formula	space group	case	method	remark	isotropic ²⁷Al hyperfine coupling a [MHz]	axial ²⁷Al hyperfine coupling b (A∥ = a + 2b) [MHz]
wurtzite AlN	P63mc	S on N's site next to Zn on Al's site, charge +1, spin 1/2, about Cs symmetry, nucleus: Al with 4 N at 1.89 to 1.91 Å, 1.91 Å from the atom with the most spin	HSE	the isotropic part lacks core polarization	-21.9	0.63